Simulation summary

Mg₂(CN₂)Cl₂ [P3̄m1] by GW (G₀W₀@r2SCAN) => calculated energy band gap 6.7 eV